DFT results

crystal, system, method, remark, peak cross-section of the O K-edge absorption (1st of 3 peaks) [Mb], peak cross-section of the O K-edge absorption (2nd of 3 peaks) [Mb], peak cross-section of the O K-edge absorption (3rd of 3 peaks) [Mb]
amorphous-phase InGaZnO4, "O atom (of a hydroxyl; neighbours Ga at 1.89 Å (which has 4 O), Zn at 2.03 Å (4 O); H at 0.984 Å; 0.98 Å from the defect) at interstitial H (charge +1; as a hydroxyl; nearest metals Ga at 2.3 Å, Ga at 2.4 Å, Zn at 2.6 Å, Zn at 2.6 Å and Ga at 2.9 Å), 1 eV broadening, energy scale calibrated to ZnO's measured peak", r²SCAN with half a core hole, not checked against measurements; a learned potential made the glass, 1.15, 1.49, 0.55